Formula & Space group & System & Theory & Remark & Result & experimental value \\
\hline
SnTcSb$_{10}$As$_{12}$Te$_{36}$ & Pm & - & r²SCAN+rVV10 & - & magnetic moment 0.00 μB per atom & - \\
K$_8$Ba$_8$Nb$_8$TeS$_{31}$ & Pm & - & HSEsol & - & formation energy -1.57 eV per atom & - \\
Zr$_2$TaN$_3$ & I4/mmm & neutral missing N atom, N-rich & DFT-r2SCAN & - & formation energy 1.03 eV & - \\
ThN$_2$ & C2/m & - & DFT-r2SCAN & - & volume 15.8 Å³ per atom & - \\
Li$_4$MgO$_3$ & R$\bar{3}$m & - & DFT-r2SCAN & - & hole self-trapping energy 0.54 eV; depth of the self-trapped hole's level 1.66 eV & - \\
LiAlC & F-43m & - & r²SCAN+rVV10 & - & shear modulus 147 GPa; Young's modulus 326 GPa & - \\
Li10Mg4MoN8 & I-4m2 & - & HSEsol & - & formation energy -0.69 eV per atom & - \\
ScHf$_3$N$_4$ & Pm$\bar{3}$m & neutral missing N atom & DFT-r2SCAN & - & change of the net moment by a vacancy 0.00 μB & - \\
B2O3 & R-3 & - & optB86b-vdW & - & magnetic moment 0.00 μB per atom & - \\
Cd$_9$Te$_7$Se$_2$ & Cmc2$_1$ & - & r²SCAN+rVV10 & - & formation energy -0.56 eV per atom & - \\
TaMnCo$_2$Sb$_2$ & P$\bar{4}$m2 & - & DFT-r2SCAN & - & largest atomic moment 3.95 μB; magnetisation 0.45 T; size of the spin polarisation at Fermi level 100 %; lead of parallel spins over the best other order 8.4 meV per magnetic atom & - \\
hcp Co & P63/mmc & (0001) surface & DFT-r2SCAN & - & adsorption energy of H by r2SCAN -0.59 eV; adsorption energy of N by r2SCAN -0.08 eV; adsorption energy of H less that of N by r2SCAN -0.51 eV & - \\
Ca$_5$Y$_4$Ge$_{10}$ & Cmmm & - & DFT-PBEsol & - & volume 22.8 Å³ per atom & - \\
LaNi3Ge3 & P4/nmm & - & DFT-r2SCAN & - & volume 15.9 Å³ per atom & - \\
Mn$_4$FeGe$_3$ & P$\bar{3}$1m & - & DFT-r2SCAN & - & volume 13.9 Å³ per atom & - \\
Hg2Cd3O4(OH)Cl & C2/m & - & r²SCAN+rVV10 & - & magnetic moment 0.00 μB per atom & - \\
Mg$_3$Ti$_2$O$_7$ & Cmc2$_1$ & - & DFT-r2SCAN & - & density 3.85 g/cm³; energy above competing phases 72 meV/atom; cohesive energy 5.99 eV/atom & - \\
La$_3$Sc$_2$Al$_3$O$_{12}$ & Ia$\bar{3}$d & - & DFT-HSE06 & - & calculated band gap 5.32 eV & - \\
LuSn$_2$NbO$_6$ & R3 & - & DFT-r2SCAN & - & electronic permittivity by r2SCAN 4.62 & - \\
Bi$_2$Ir & Pa$\bar{3}$ & - & DFT-r2SCAN & - & bulk modulus 108 GPa & - \\
RaHfN$_2$ & R$\bar{3}$m & - & DFT-HSE06 & - & calculated least direct gap 0.67 eV; calculated band gap with spin-orbit coupling 0.07 eV & - \\
CaTe$_2$O$_5$ & P2$_1$/c & - & DFT-HSE06 & - & calculated band gap 4.72 eV & - \\
PoS & Cccm & - & r²SCAN+rVV10 & - & volume 28.7 Å³ per atom & - \\
HgPdO$_2$ & C2/m & - & r²SCAN+rVV10 & - & formation energy -0.48 eV per atom & - \\
ScInAl$_2$O$_6$ & Pmc2$_1$ & (010) surface plane & DFT-r2SCAN & - & surface energy 1.75 J/m² & - \\
λ-MnO$_2$ & - & (100) surface plane, on: cation & r²SCAN+U & - & adsorption energy of NH3 on a metal or metalloid ion -1.28 eV & - \\
C14 ZrAl$_2$ & - & - & DFT-r2SCAN & - & density 4.57 g/cm³; energy above competing phases -55 meV/atom; cohesive energy 4.90 eV/atom; states at Fermi level 0.30 per eV per atom & density = 4.56 g/cm³ (C14, MgZn2 type Laves phase, calculated from X-ray cell) \\
B$_6$Sb & P$\bar{3}$m1 & - & DFT-r2SCAN & - & magnetic moment 0.00 μB per atom & - \\
InGaAs2 & I-42d & - & DD-r²SCANH with spin-orbit coupling & - & excess of the least direct gap over the band gap by DD-r2SCANH 0.00 eV & - \\
CsCuZrSe$_2$S & Cmcm & - & DFT-r2SCAN & - & formation energy -1.40 eV per atom & - \\
BiV$_2$O$_4$ & Cc & - & DFT-r2SCAN & the magnetic order is undecided & magnetic moment 0.30 μB per atom & - \\
Tl$_3$NbS$_4$ & I$\bar{4}$3m & - & DFT-HSE06 & - & calculated least direct gap 3.13 eV; calculated band gap with spin-orbit coupling 2.60 eV & optical gap = 2.5 eV (optical transmittance edge), band gap = 2.58 eV \\